DFT results

- diffusion of the Sc self-interstitial along the Σ11 (113)[1-10] symmetric tilt grain boundary in L12 Al3Sc: r²SCAN (remark: not checked against measurements; the defect's lowest form includes an antisite, and might come apart) segregation energy referenced to the identical defect in bulk Al3Sc (negative values favor segregation) -2.10 eV